DFT-PBEsol run on amorphous SiO2 surface carrying 4.1 × 10¹⁴ OH/cm², band of the antisymmetric deformation of CH3 bonded to O (2 modes per cell) at the reacting site after the step O-H* + SiMe3(OMe) → O-SiMe2(OMe)* + CH4, cell covering 1.5 square nanometres (remark: not checked against measurements; one small patch, and a learned potential made the glass; the product may have lower forms; rough, from few k-points) finished: total in-plane IR intensity per cell (both components added) = 12 km/mol